cubic LiAlPtSn in F-43m, no. 216 was studied in MACE-MPA-0 (machine-learned potential), where its E_f equals -0.52 eV atom⁻¹.
Fe2Co4AgSi in R-3m was studied in PBE (remark: doubtful: it includes the strain energy of another functional's geometry), where its E_f equals -0.03 eV atom⁻¹.